When the reaction Si-O + NH3 → Si-NH2 + H-O of one molecule with one Si-O bond in H-containing amorphous SiOCN (11 at.% H, simulated as Si₄₀O₄₀N₁₈C₁₀H₁₄) (at one 1.63 Å bond picked as typical, with the attacked Si bonded to 1 O, 2 N and 1 C, and the leaving O to 2 Si at an angle of 114° to the bond) is calculated with r²SCAN+rVV10 (remark: not checked against measurements; the glass is a bond-switching model), the E(pre-reaction complex) − E(empty glass) − E(free molecule) is -0.74 eV.
We ran PBE0-D3(BJ) on r²SCAN+rVV10 geometries on the reaction Si-O + NH3 → Si-NH2 + H-O of one molecule with one Si-O bond in Si₄₀O₇₀ model of amorphous SiOₓ with x = 1.75 (at one 1.61 Å bond picked as typical, with the attacked Si bonded to 4 O, and the leaving O to 2 Si at an angle of 142° to the bond) (remark: not checked against measurements; the glass is a bond-switching model; other bonds change too) and found that its E(pre-reaction complex) − E(empty glass) − E(free molecule) is -0.50 eV.